Calculated properties

Compound & Symmetry & Case & Functional & Remark & Result \\
\hline
IrRh$_2$Ni$_2$Al$_5$ & P4/mmm, tetragonal & - & LDA & - & average DOS within approximately ±0.2 eV of the Fermi level 0.421 states/eV per atom \\
Sc$_2$Hf$_2$Co$_3$ & R$\bar{3}$m, rhombohedral & - & HSE06 & - & average DOS within approximately ±0.2 eV of the Fermi level 0.261 states/eV per atom \\
ZrNbAlC & P$\bar{6}$m2, hexagonal & (11$\bar{2}$0) facet, film 6.3 angstroms in thickness & SOGGA & - & average DOS within approximately ±0.2 eV of the Fermi level 0.651 states/eV per atom \\
V$_2$CuGa & P2$_1$/m, monoclinic & (0 1 0) facet, film 9.4 angstroms in thickness & r²SCAN+rVV10 & - & average DOS within approximately ±0.2 eV of the Fermi level 0.670 states/eV per atom \\
MgLa$_3$Al$_2$ & P4/mmm, tetragonal & - & PBEsol & - & average DOS within approximately ±0.2 eV of the Fermi level 0.839 states/eV per atom; Hill shear modulus 22.93 GPa; modulus of elasticity (Hill average) 58.83 GPa; c$_{11}$ 60.50 GPa; c$_{12}$ 34.71 GPa; c$_{13}$ 40.46 GPa \\
NiAu & P4/nmm, tetragonal & (1 0 1) facet, film 10.4 angstroms in thickness & PBEsol & - & average DOS within approximately ±0.2 eV of the Fermi level 1.301 states/eV per atom; spin polarisation of the electronic states near the Fermi level -67.74 %; maximum local spin moment 0.679 Bohr magnetons \\
CaNiAl & - & (010) film, about 8 Å thick (on the ordered crystal's own axes) & HSE06 & - & average DOS within approximately ±0.2 eV of the Fermi level 0.319 states/eV per atom \\
Zr$_2$Ti$_2$C$_3$ & C2/m, monoclinic & - & MS-B86bl & - & average DOS within approximately ±0.2 eV of the Fermi level 0.398 states/eV per atom \\
LaGa$_3$ & C2/m, monoclinic & (0 0 1) facet, film 13.9 angstroms in thickness & r²SCAN+D4 & - & average DOS within approximately ±0.2 eV of the Fermi level 0.320 states/eV per atom \\
TeSe & P2$_1$2$_1$2$_1$, orthorhombic & (0 1 0) facet, film 16.4 angstroms in thickness & PBEsol & doubtful & average DOS within approximately ±0.2 eV of the Fermi level 0.319 states/eV per atom \\
NiAu$_4$ & I4/m, tetragonal & (1 1 0) facet, film 13.4 angstroms in thickness & PBEsol & - & average DOS within approximately ±0.2 eV of the Fermi level 0.536 states/eV per atom \\
TiAl$_2$ & Pmmn, orthorhombic & (0 0 1) facet, film 8.4 angstroms in thickness & PBEsol & - & average DOS within approximately ±0.2 eV of the Fermi level 0.873 states/eV per atom \\
Au$_4$Si & - & film, in (110) orientation,, thickness ≈ 8 Å & optB88-vdW & doubtful & average DOS within approximately ±0.2 eV of the Fermi level 0.203 states/eV per atom \\
rutile CrO$_2$ & - & (1 0 0) facet, film 8.8 angstroms in thickness & PBEsol & - & average DOS within approximately ±0.2 eV of the Fermi level 0.376 states/eV per atom; spin polarisation of the electronic states near the Fermi level 99.92 %; maximum local spin moment 2.134 Bohr magnetons \\
HfTa$_2$MoC$_3$ & R3m, rhombohedral & (11$\bar{2}$0) facet, film 4.7 angstroms in thickness & PBEsol & - & average DOS within approximately ±0.2 eV of the Fermi level 0.691 states/eV per atom \\
MgYRh & P-62m & (10-10) surface, 6.3 Å film & r2SCAN & - & average DOS within approximately ±0.2 eV of the Fermi level 0.389 states/eV per atom \\
Rh2Ni3 & Immm & (001) surface, 12.8 Å film & r2SCAN & - & average DOS within approximately ±0.2 eV of the Fermi level 0.904 states/eV per atom; spin polarisation of the electronic states near the Fermi level -58.50 %; maximum local spin moment 1.144 Bohr magnetons \\
Au4Ag3Al & P4/mmm & (110) surface, 4.2 Å film & optB88-vdW & doubtful & average DOS within approximately ±0.2 eV of the Fermi level 0.372 states/eV per atom \\
Ni$_4$Si & I4/m, tetragonal & (1 1 0) facet, film 15.3 angstroms in thickness & PBEsol & - & average DOS within approximately ±0.2 eV of the Fermi level 1.218 states/eV per atom \\
Au$_6$Ag$_2$Ge & Cmmm, orthorhombic & (0 1 0) facet, film 14.1 angstroms in thickness & r2SCAN & - & average DOS within approximately ±0.2 eV of the Fermi level 0.342 states/eV per atom \\
HfTi2Se6 & P-31m & sheet, 2 layers & LDA & - & average DOS within approximately ±0.2 eV of the Fermi level 0.284 states/eV per atom \\
Ti$_2$InN & R$\bar{3}$m, rhombohedral & (11$\bar{2}$0) facet, film 7.7 angstroms in thickness & LDA & - & average DOS within approximately ±0.2 eV of the Fermi level 0.658 states/eV per atom \\
TiRhCu$_2$ & I4/mmm, tetragonal & (1 0 0) facet, film 7.1 angstroms in thickness & r2SCAN & - & average DOS within approximately ±0.2 eV of the Fermi level 0.609 states/eV per atom \\
ZrAgAl & Cmcm & (010) surface, 8.0 Å film & LDA & - & average DOS within approximately ±0.2 eV of the Fermi level 0.633 states/eV per atom \\
Fe$_2$PdNi$_2$ & P4/mbm, tetragonal & - & r2SCAN & - & average DOS within approximately ±0.2 eV of the Fermi level 0.501 states/eV per atom; spin polarisation of the electronic states near the Fermi level -47.54 %; maximum local spin moment 3.139 Bohr magnetons \\
Mg$_2$YAu$_2$ & I4/mmm, tetragonal & (1 0 0) facet, film 6.1 angstroms in thickness & WC & - & average DOS within approximately ±0.2 eV of the Fermi level 0.635 states/eV per atom \\
TaNb$_4$Se$_2$S$_2$ & C2/m, monoclinic & (0 0 1) facet, film 6.9 angstroms in thickness & HSE06 & - & average DOS within approximately ±0.2 eV of the Fermi level 0.479 states/eV per atom \\
BaMgGa3 & I-4m2 & (100) surface, 6.8 Å film & r2SCAN & - & average DOS within approximately ±0.2 eV of the Fermi level 0.679 states/eV per atom \\
RuCoNi & I4mm, tetragonal & (1 0 0) facet, film 10.2 angstroms in thickness & HSE06 & - & average DOS within approximately ±0.2 eV of the Fermi level 0.344 states/eV per atom; spin polarisation of the electronic states near the Fermi level -31.67 %; maximum local spin moment 2.325 Bohr magnetons \\
HfZr$_2$Ag & P4/mmm, tetragonal & (1 1 0) facet, film 6.7 angstroms in thickness & r2SCAN & - & average DOS within approximately ±0.2 eV of the Fermi level 1.385 states/eV per atom \\
Hf$_3$Cu & P4/mmm, tetragonal & (1 1 0) facet, film 8.8 angstroms in thickness & HSE06 & doubtful & average DOS within approximately ±0.2 eV of the Fermi level 0.891 states/eV per atom \\
TiMn2Ga5 & I4/mmm & (100) surface, 3.8 Å film & PBEsol & - & average DOS within approximately ±0.2 eV of the Fermi level 1.113 states/eV per atom; spin polarisation of the electronic states near the Fermi level -30.44 %; maximum local spin moment 3.279 Bohr magnetons \\